Calculated properties

At the CCSD(T)//ωB97X-D3(BJ) level, the gas-phase ligand exchange WOCl4 + GeH4 → WH(O)Cl3 + GeH3Cl (remark: not checked against measurements) shows a ΔH<sub>rxn</sub> at 298 K of 12.4 kJ mol⁻¹.
At the RPBE//rev-vdW-DF2 level, the reaction Rh(EtCp)(cod)* → Rh(EtCp)* + cod* on Rh(211) precovered with 1.1 (EtCp) per nm² (1.78 nm² cell, cod: 1,5-cyclooctadiene) (remark: the clean surface was searched harder than the layer; DFT didn't follow the whole path; the clean surface's value is doubtful) shows a transition-state energy relative to that on the clean surface, both referenced to the gas phase of 0.79 eV.
According to TASK on r2SCAN+rVV10 geometries, a shorted capacitor of polar (Pca21) ZrO2 (001) between W(110) electrodes (8 cation planes thick, bcc W strained to fit the film, abrupt single-domain model, polarization counted from cubic fluorite, with 1/2 O added for each outermost cation at its top interface, polarized toward the top interface) (remark: not checked against measurements) has an out-of-plane E-field in the film (negative if depolarizing) of -1.6 MV/cm.
According to harmonic transition-state theory on RPBE//rev-vdW-DF2, the cleavage of CH<sub>3</sub>CH(CH<sub>3</sub>)OH* into CH<sub>3</sub>CH(CH<sub>2</sub>)OH* and H* on the (111) face of iridium predosed with 2.5 Me-amd per square nanometre (1.61 nm² cell, Me-amd: N,N'-dimethylacetamidinate) (remark: may be too fast, as any rise to the separated fragments isn't counted; the reactant is unbound in this method, so this means little) has a log10 of the forward rate constant in s⁻¹ at 200 °C of -0.7, a log10 of the forward rate constant in s⁻¹ at 300 °C of 1.5 and a log10 of the forward rate constant in s⁻¹ at 400 °C of 3.1.
At the DFT-HSE06 level, vanadium substituting for aluminum in YAG (Y<sub>3</sub>Al<sub>5</sub>O<sub>12</sub>) (on the 16a site with 6 O neighbours at a mean 1.92 Å, with the pure elements as reservoirs) (remark: a hybrid suits this metal reservoir poorly; not checked against measurements) shows a formation energy with the Fermi level at midgap of 0.84 eV, a thermodynamically stable charge state at E<sub>F</sub> = E<sub>VBM</sub> + E<sub>g</sub>/2 of 0.00 e, a formation energy in the +2 charge state with the Fermi level at the valence band maximum of -3.24 eV, a formation energy in the +1 charge state with the Fermi level at the valence band maximum of -1.93 eV, a formation energy in the 0 charge state with the Fermi level at the valence band maximum of 0.84 eV and a formation energy in the -1 charge state with the Fermi level at the valence band maximum of 5.91 eV.
According to RPBE on r2SCAN geometries, Re migration by the vacancy mechanism in RuTi (Pm-3m) (on Ru's site, paired with a vacancy of Ru) (remark: the same calculation in r2SCAN missed its lab check) has a Q at fixed vacancy concentration of 4.29 eV.
According to DFT-r2SCAN, the S<sub>O</sub>–N<sub>O</sub> pair in wurtzite ZnO (#186) (charge -1, C1 symmetry) has an average distance between the defect N atom and 4 neighboring Zn atoms of 1.904 Å and a net μ<sub>spin</sub> of 0 Bohr magnetons.
At the DFT-PBEsol level, W diffusion along the coincident-site Ru(0001)/TiN(111) heterointerface (N-terminated TiN) (matched at 16:13 surface cells, rotated by 13.9°, TiN strained by 0.3% and 0.3%) (remark: the same calculation in r2SCAN missed its lab check; an idealized interface) shows a segregation energy relative to the most stable site in bulk Ru (negative = favourable) of -1.07 eV.
According to DFT-HSE06, gallium on the hafnium site near the interface of a-HfO<sub>2</sub> on a-InGa<sub>3</sub>Zn<sub>2</sub>O<sub>8</sub> (6.1 Å into the amorphous HfO2 from interface 1, at a site bonded to 7 O) (remark: one site in one model) has a net spin moment, q = -1 of 0.00 Bohr magnetons, a shortest bond distance from the Ga atom, to a neighbouring O, charge state -1 of 1.849 Å and an IAO atomic charge of Ga for the defect in charge state -1 of 1.10 e.
According to binary-encounter-Bethe (BEB) theory on G0W0 levels//ωB97X-D3(BJ), gaseous WOCl4(NCMe) (name: (acetonitrile)tetrachlorooxotungsten) (remark: not checked against measurements) has a total electron impact ionisation cross-section at 12 eV of 0.673 Å², a total electron impact ionisation cross-section at 15 eV of 3.79 Å², a total electron impact ionisation cross-section at 20 eV of 10.0 Å², a total electron impact ionisation cross-section at 30 eV of 18.5 Å², a total electron impact ionisation cross-section at 50 eV of 25.3 Å² and a total electron impact ionisation cross-section at 70 eV of 26.6 Å².
At the DFT (LDA) level, layered hexagonal phase of ZnO containing lithium at 8.33% and aluminum at 8.33% of the cation sites, constrained to stay flat (stress-free, one quasi-random Zn40Li4Al4O48 cell) (remark: not checked against measurements) shows an a lattice parameter of 3.350 Å and a cell length c of 4.364 Å.
At the DFT-r2SCAN level, (Al, Ta)-codoped t-Hf<sub>0.5</sub>Zr<sub>0.5</sub>O<sub>2</sub> (P42/nmc) with dopants on 6.25% and 6.25% of cation sites, respectively (clamped to the polar phase's (001) plane at 0% biaxial strain, in its own lowest orientation, one quasi-random Hf14Zr14Al2Ta2O64 cell) (remark: not checked against measurements; the tetragonal cell is distorted, and is tetragonal only on average) shows a shortest edge length of the pseudo-cubic unit cell of 5.010 Å, a middle pseudocubic lattice parameter of 5.068 Å and a longest pseudocubic lattice constant of 5.274 Å.
At the HISS level, a normally bonded Si-N pair near the polar-face 4H-SiC/nitrided SiO<sub>2</sub> interface (1.6 Å into the amorphous SiO2 from interface 1, the Si face, (0001), of 4H-SiC against nitrided SiO2, total charge 0, reaction: Si-N + H2 → Si-H + H-N) (remark: one path at one site in one model; may include a change elsewhere in the stack; not checked against measurements) shows an energy of the reaction-path starting point relative to the neutral site and H<sub>2</sub> at infinite separation of 0.03 eV, an E<sub>TS</sub> relative to neutral site + H<sub>2</sub>(g) of 2.37 eV and an E<sub>FS</sub> relative to neutral site + H<sub>2</sub>(g) of 0.81 eV.
According to RPBE//r2SCAN+rVV10, the ligand transfer F* + AlCl3 → Cl* + AlFCl2, which hands Cl to a top Ga atom (originally bonded to 3 F and 2 O) on F-terminated β-Ga<sub>2</sub>O<sub>3</sub>(010) (11.6 F/nm²) (1.37 nm² cell) (remark: r2SCAN+rVV10 missed its lab check on barriers; a higher saddle may lie on the way; a more strongly bound state lies off this path; the surface is metastable, as it has a lower form) has an effective barrier including desorption, defined as the largest rise from any state to a later state of 1.03 eV.
At the DFT-HSE06 level, the point defect Y<sub>C</sub> in C (#227) (net spin 1 μB at charge +2 and 0 μB at charge +1) (remark: may be a broken-symmetry spin state; the spin is unsure; such values missed their lab check) shows a relaxation energy in charge state +2, from the equilibrium geometry of charge state +1 of 0.29 eV, a HR factor, q = +2, starting at the q = +1 geometry of 13, an effective harmonic phonon energy of the q = +2 potential energy curve in the +2/+1 configuration coordinate diagram of 23 meV, a relaxation energy in charge state +1, from the equilibrium geometry of charge state +2 of 0.28 eV, a HR factor, q = +1, starting at the q = +2 geometry of 11 and an effective harmonic phonon energy of the q = +1 potential energy curve in the +2/+1 configuration coordinate diagram of 24 meV.
According to transition-state theory on RPBE with r2SCAN+rVV10's prefactor, a single Mn adatom on bare CoSi2(111), ending in a Si-Co-Si trilayer (remark: the same calculation in r2SCAN+rVV10 missed its lab check on barriers) has a hop frequency per pathway in the easiest direction at 25 °C of 2.5e-08 s⁻¹, a hop frequency per pathway in the easiest direction at 100 °C of 0.00033 s⁻¹, a hop frequency per pathway in the easiest direction at 250 °C of 16 s⁻¹ and a hop frequency per pathway in the easiest direction at 400 °C of 6600 s⁻¹.
According to HSE06 on r2SCAN geometries, an O atom (bonded to 3 Ga and 1 Zn; to 2 Ga and 1 Zn without the defect; 2.86 Å from the defect) at interstitial H (charge -1; as a hydroxyl; nearest metals Ga at 2.4 Å, Zn at 2.5 Å, Ga at 2.7 Å, Zn at 2.8 Å and Ga at 2.9 Å) in gallium zinc oxide (amorphous, 2 Ga per 1 Zn) (remark: such values missed their lab check; a learned potential made the glass; metals trap two of the electrons; includes a lasting rearrangement of the glass) has an oxygen-17 quadrupolar coupling C_Q of -4.15 MHz.
According to DFT-r2SCAN, N trapped at a vacancy of Ta in TaSi<sub>2</sub> (#180) (N next to 4 Si, including the vacancy's formation, N taken from N2 gas, removed Ta referred to the pure element) (remark: not checked against measurements) has a solution energy without ZPE correction of 4.16 eV and a solution energy E<sub>sol</sub> including zero-point energy of 4.18 eV.
According to B3LYP-D4/C-PCM, Ge-H cleavage, GeH(SiH<sub>3</sub>)<sub>2</sub>-H cluster for SiGe, acid hydrolysis with H<sub>3</sub>O⁺, aqueous (3 further explicit waters, etchant at 1 mol/L, direct path with no adduct) (remark: this method missed its lab check; ωB97M-V's barriers for Ge and SiGe are far above those from measured etch rates) has a rise in G at 25 °C evaluated between the same two points as the ωB97M-V barrier of 145.8 kJ mol⁻¹.
At the DFT-HSE06 level, a near-interface V_Si for HfO<sub>2</sub>/SiO<sub>2</sub> on Si<sub>0.75</sub>Ge<sub>0.25</sub>(001) with the in-plane lattice constant of Si (3.1 Å into the Si0.75Ge0.25 from interface 4, the lower (001) face of Si0.75Ge0.25 against SiO2, at a site bonded to 2 Ge + 2 Si) (remark: one site in one model; this method missed its lab check) shows an A<sub>iso</sub>(29Si) of the atom with the highest spin population, q = -1 of -377.7 MHz.
According to DFT-r2SCAN, a-In-Ga-O (In:Ga = 2:1) containing an O_i defect (charge -1, with O bonded to In at 2.14 Å, In at 2.15 Å, In at 2.25 Å) (remark: a learned potential made the glass) has a Bader partial charge on that oxygen of -1.01 e.
According to DFT-HSE06, the Se<sub>Si</sub>–Ge<sub>Si</sub> pair in diamond cubic Si (#227) (charge +1, spin 1/2, about C3v symmetry, nucleus: Si with 3 Si at 2.34 to 2.35 Å and 1 Se at 2.51 Å, 4.21 Å from the atom with the most spin, mean of 3 alike) (remark: probably depends on the cell's size; the isotropic part lacks core polarization) has a ²⁹Si principal hyperfine coupling constant (smallest in magnitude) of -6.73 MHz, a ²⁹Si hyperfine parameter A<sub>2</sub> (principal values ordered by magnitude) of -6.76 MHz and a ²⁹Si A-tensor eigenvalue of greatest magnitude of -39.9 MHz.
According to DD-PBE0 on HSE06 geometries, the H<sub>i</sub>–Al<sub>Zr</sub> pair in HfZrO<sub>4</sub> (#7) (polar orthorhombic phase, Hf and Zr in alternate (001) planes, charge -1, spin 1/2, about C1 symmetry, nucleus: Zr with 7 O at 2.09 to 2.48 Å, with the most spin) (remark: this charge is never the stable one) has a Voronoi atomic spin population ρ of 0.455 electrons.
According to transition-state theory on RPBE//r2SCAN+rVV10, the ligand transfer F* + HI → I* + HF, which hands I to a top Si atom (originally bonded to 3 O and 1 F) on amorphous SiO2 with 4.1 F per nm² (1.45 nm² cell) (remark: r2SCAN+rVV10 missed its lab check on barriers; one patch of a glass that a learned potential made; the surface is metastable, as it has a lower form) has a log10 of the rate per empty site in s⁻¹ for gas-phase reactant at 1 Torr crossing the barrier at 150 °C of -21.9, a log10 of the rate per empty site in s⁻¹ for gas-phase reactant at 1 Torr crossing the barrier at 250 °C of -17.3 and a log10 of the rate per empty site in s⁻¹ for gas-phase reactant at 1 Torr crossing the barrier at 350 °C of -14.1.